Computed values

MgGa2F6 in C2/c; r²SCAN; field gradient Vzz (Mg): -1.33 ×10²¹ V/m²; field gradient's asymmetry (Mg): 0.78; quadrupole coupling size (Mg): 6.41 MHz; highest NQR line (Mg): 1.76 MHz; field gradient Vzz (Ga): -10.3 ×10²¹ V/m²; field gradient's asymmetry (Ga): 0.52
Ti3Si in I-4; r²SCAN; field gradient Vzz (Si): 1.47 ×10²¹ V/m²; field gradient's asymmetry (Si): 0.31